Computed values

| formula | symmetry | theory | average Bader charge of Cs [e] | average Bader charge of Na [e] | average Bader charge of N [e] | average Bader charge of H [e] |
|---|---|---|---|---|---|---|
| CsH4N2Na | #154 | DFT-r2SCAN | 0.81 | 0.85 | -1.38 | 0.27 |